Computed values

Task: estimate the PBEsol+D3(BJ) result for the (001) face of cotunnite-type BaH₂ (3.9-Å-thick slab).
Answer: ionization energy 3.70 eV